DFT results

HSE06 hybrid DFT run on Ag₆Pd₃Mn₂ (C2/m) finished: calculated band gap Eg = 0.00 eV
r2SCAN meta-GGA run on La₆GeSe₅ (010) (C2/m), film 12.8 angstroms in thickness finished: work function = 2.34 eV
HSE06 hybrid DFT run on CuPd₂Zr, film with its surfaces parallel to the (100) planes, ~8 Å thick ({110} of the parent tetragonal lattice) finished: work function = 4.02 eV
DFT-LDA run on InYSe₃ (100) (P2₁/m), film 13.9 angstroms in thickness finished: conduction band minimum below the vacuum level = 4.31 eV